Calculated properties

r2SCAN predicts that Al4Ga2AgLa (P4/mmm, tetragonal) has a La 5d electron count per atom (filled states) of 2.1, a centroid of the occupied La 5d PDOS (E_F = 0) of -2.88 eV, a La 4f electron count per atom (filled states) of 0.2, a centroid of the occupied La 4f PDOS (E_F = 0) of -1.43 eV, an Ag 4d electron count per atom (filled states) of 9.6 and a centroid of the occupied Ag 4d PDOS (E_F = 0) of -6.81 eV.

r²SCAN+rVV10 predicts that C6H14N8NiO2 (P21/c) has a N 2p electron count per atom (filled states) of 3.3, an occupied N 2p band center relative to the valence band maximum of -5.56 eV, a H 1s electron count per atom (filled states) of 0.6 and an occupied H 1s band center relative to the valence band maximum of -6.28 eV.

r2SCAN gives RhNi4La2Ge3 (P-4m2, tetragonal) a Rh 4d electron count per atom (filled states) of 8.4, a centroid of the occupied Rh 4d PDOS (E_F = 0) of -2.44 eV, a Ge 4s electron count per atom (filled states) of 1.4, a centroid of the occupied Ge 4s PDOS (E_F = 0) of -9.04 eV, a Ge 4p electron count per atom (filled states) of 3.1 and a centroid of the occupied Ge 4p PDOS (E_F = 0) of -3.27 eV.

r²SCAN+U gives Mn2CuAc3O9 (P-3m1, trigonal) an Ac 5f electron count per atom (filled states) of 0.4, a centroid of the occupied Ac 5f PDOS (E_F = 0) of -3.76 eV, an O 2p electron count per atom (filled states) of 4.9 and a centroid of the occupied O 2p PDOS (E_F = 0) of -3.73 eV.

r2SCAN predicts that Pd4CaSi12 (Im-3, cubic) has a Pd 4d electron count per atom (filled states) of 9.2, a centroid of the occupied Pd 4d PDOS (E_F = 0) of -4.26 eV, a Si 3p electron count per atom (filled states) of 2.7 and a centroid of the occupied Si 3p PDOS (E_F = 0) of -3.33 eV.

r²SCAN+rVV10 predicts that Na3CeSb3Se8 (R-3m) has a Ce 5d electron count per atom (filled states) of 2.2, a Ce 4f electron count per atom (filled states) of 1.0, an occupied Ce 4f band center relative to the valence band maximum of -0.90 eV, a Sb 5s electron count per atom (filled states) of 1.9, an occupied Sb 5s band center relative to the valence band maximum of -7.95 eV and a Sb 5p electron count per atom (filled states) of 2.3.

r²SCAN+rVV10 gives C6H2O2Cl4·3H2O (P-1, triclinic) a C 2p electron count per atom (filled states) of 2.4, an occupied C 2p band center relative to the valence band maximum of -5.94 eV, a H 1s electron count per atom (filled states) of 0.4, an occupied H 1s band center relative to the valence band maximum of -8.25 eV, an O 2p electron count per atom (filled states) of 4.9 and an occupied O 2p band center relative to the valence band maximum of -5.20 eV.

r2SCAN gives ScRhIn (P-62m) an In 5p electron count per atom (filled states) of 2.3 and a centroid of the occupied In 5p PDOS (E_F = 0) of -2.71 eV.

r²SCAN+rVV10 predicts that C12H10AgN3O5 (C2, monoclinic) has a N 2p electron count per atom (filled states) of 2.8, an occupied N 2p band center relative to the valence band maximum of -5.71 eV, a H 1s electron count per atom (filled states) of 0.7 and an occupied H 1s band center relative to the valence band maximum of -6.48 eV.

r2SCAN gives GaNiCoFe (F-43m, cubic) a Fe 3d electron count per atom (filled states) of 6.6, a centroid of the occupied Fe 3d PDOS (E_F = 0) of -3.80 eV, a Co 3d electron count per atom (filled states) of 7.8, a centroid of the occupied Co 3d PDOS (E_F = 0) of -2.91 eV, a Ni 3d electron count per atom (filled states) of 8.8 and a centroid of the occupied Ni 3d PDOS (E_F = 0) of -2.76 eV.

r2SCAN gives AlCo2La2C (Immm, orthorhombic) a La 5d electron count per atom (filled states) of 2.1, a centroid of the occupied La 5d PDOS (E_F = 0) of -2.35 eV, a La 4f electron count per atom (filled states) of 0.2, a centroid of the occupied La 4f PDOS (E_F = 0) of -1.82 eV, a Co 3d electron count per atom (filled states) of 7.8 and a centroid of the occupied Co 3d PDOS (E_F = 0) of -2.08 eV.

r2SCAN gives Mn2Sc (Cmcm, orthorhombic) a Sc 3d electron count per atom (filled states) of 2.0, a centroid of the occupied Sc 3d PDOS (E_F = 0) of -1.44 eV, a Mn 3d electron count per atom (filled states) of 5.7 and a centroid of the occupied Mn 3d PDOS (E_F = 0) of -2.90 eV.